When an O atom (bonded to 1 In and 2 Zn at 1.88 to 2.07 Å) in indium zinc oxide (amorphous, 2 In per 1 Zn) (undefected host, quenched structure no. 2) is calculated with HSE06 on r2SCAN geometries (remark: such values missed their lab check; a learned potential made the glass; the sign means little, as η is near 1), the ¹⁷O quadrupolar coupling constant C_Q is 2.54 MHz. We ran HSE06 on r2SCAN geometries on an O atom (bonded to 2 In and 1 Ga; 3.71 Å from the defect) at interstitial H (charge -1; as a hydroxyl; nearest metals In at 2.5 Å, In at 2.7 Å, Zn at 2.7 Å, In at 2.7 Å and In at 2.9 Å) in a-InGaZnO4 (low density, 5.53 g/cc) (remark: such values missed their lab check; a learned potential made the glass; metals trap two of the electrons, and in HSE06 such forms are almost never as stable as charge +1; includes a lasting rearrangement of the glass) and found that its ¹⁷O quadrupolar coupling constant C_Q is 5.99 MHz.